Computed values

Ga1 Ge1 Pt2 Sr1 [P4/nmm], (100) surface plane, 4.3 Å thick film by TM (remark: doubtful: it includes the strain energy of another functional's geometry) → E_surf 1.1 J/m^2
Co1 Ni2 Pd1 [P3m1], (112̄0) surface plane, 6.4 Å thick film by MACE-MPA-0 (machine-learned potential) → E_surf 2.0 J/m^2